Simulation summary

BiSb$_{3}$S$_{3}$Te$_{3}$ [Cm], two-dimensional (2D) nanosheet, 1 layer
functional: DFT-LDA
remark: doubtful
IP: 5.13 eV

theta-Al2O3 [C2/m], (001) surface, 5.5 Å film
functional: r2SCAN+D4
IP: 6.90 eV